Simulation summary

Ba₂GeSbSe₅ [Cmc2₁]
functional: r2SCAN+rVV10
plasma frequency ω_p: 2.17 eV
root-mean-square Fermi velocity: 8.79 ×10⁵ m/s
figure of merit ρ_0λ: 107 ×10⁻¹⁶ Ω m²
plasma frequency along the direction where it is lowest: 0.13 eV
highest plasma frequency ω_p in any direction: 3.75 eV
best-axis ρλ: 36.2 ×10⁻¹⁶ Ω m²

Ce₂N₆NbW [P2₁/c]
functional: r²SCAN
plasma frequency ω_p: 2.22 eV
root-mean-square Fermi velocity: 2.36 ×10⁵ m/s
figure of merit ρ_0λ: 24.8 ×10⁻¹⁶ Ω m²
plasma frequency along the direction where it is lowest: 2.08 eV
highest plasma frequency ω_p in any direction: 2.29 eV
best-axis ρλ: 23.4 ×10⁻¹⁶ Ω m²

Hf5SnSb2 [I4/mcm]
functional: r²SCAN
plasma frequency ω_p: 2.24 eV
root-mean-square Fermi velocity: 2.73 ×10⁵ m/s
figure of merit ρ_0λ: 29.5 ×10⁻¹⁶ Ω m²
plasma frequency along the direction where it is lowest: 1.79 eV
highest plasma frequency ω_p in any direction: 2.94 eV
best-axis ρλ: 19.9 ×10⁻¹⁶ Ω m²

Fe2NiRh [Cmmm]
functional: r²SCAN
plasma frequency ω_p: 5.92 eV
root-mean-square Fermi velocity: 4.70 ×10⁵ m/s
figure of merit ρ_0λ: 8.60 ×10⁻¹⁶ Ω m²
plasma frequency along the direction where it is lowest: 5.81 eV
highest plasma frequency ω_p in any direction: 6.11 eV
best-axis ρλ: 8.39 ×10⁻¹⁶ Ω m²

Al₄ScTi [F4̄3m]
functional: r²SCAN
plasma frequency ω_p: 2.91 eV
root-mean-square Fermi velocity: 3.62 ×10⁵ m/s
figure of merit ρ_0λ: 24.0 ×10⁻¹⁶ Ω m²
current spin polarisation P: -80 %

W3Pt11 [Amm2]
functional: r²SCAN
plasma frequency ω_p: 2.74 eV
root-mean-square Fermi velocity: 2.63 ×10⁵ m/s
figure of merit ρ_0λ: 19.2 ×10⁻¹⁶ Ω m²
plasma frequency along the direction where it is lowest: 2.22 eV
highest plasma frequency ω_p in any direction: 3.22 eV
best-axis ρλ: 14.5 ×10⁻¹⁶ Ω m²

Sr2Au5Ge [I4mm]
functional: r²SCAN
plasma frequency ω_p: 3.78 eV
root-mean-square Fermi velocity: 7.38 ×10⁵ m/s
figure of merit ρ_0λ: 27.2 ×10⁻¹⁶ Ω m²
plasma frequency along the direction where it is lowest: 2.60 eV
highest plasma frequency ω_p in any direction: 4.25 eV
best-axis ρλ: 22.0 ×10⁻¹⁶ Ω m²

F₆HgNa₃ [R3]
functional: r²SCAN
plasma frequency ω_p: 0.49 eV
root-mean-square Fermi velocity: 0.36 ×10⁵ m/s
figure of merit ρ_0λ: 79.8 ×10⁻¹⁶ Ω m²
plasma frequency along the direction where it is lowest: 0.39 eV
highest plasma frequency ω_p in any direction: 0.64 eV
best-axis ρλ: 48.8 ×10⁻¹⁶ Ω m²